First-principles data

NiAl (nickel monoaluminide) [Pm-3m, no. 221], vanadium atoms randomly occupying aluminum lattice sites, 11.8 per 100 lattice sites, or 24% of the Al sites, begun with parallel moments
functional: r2SCAN on PBEsol geometries
remark: this functional tends to overestimate metals' moments
site-averaged absolute magnetic moment: 0.16 Bohr magnetons
largest absolute magnetic moment on any atom: 1.51 Bohr magnetons

V3Si (trivanadium silicide) [Pm-3n, no. 223], randomly distributed V vacancies, 6.2 per 100 lattice sites, or 8% of the V sites, begun with parallel moments
functional: DFT (PBEsol)
site-averaged absolute magnetic moment: 0.00 Bohr magnetons
largest absolute magnetic moment on any atom: 0.04 Bohr magnetons

VSi2 (vanadium disilicide) [P6_222, no. 180], O atoms dispersed at random in the lattice interstices, 12.2 per 100 lattice sites, begun with parallel moments
functional: LDA on PBEsol geometries
remark: the interstitials may not be on their most stable site
site-averaged absolute magnetic moment: 0.00 Bohr magnetons
largest absolute magnetic moment on any atom: 0.11 Bohr magnetons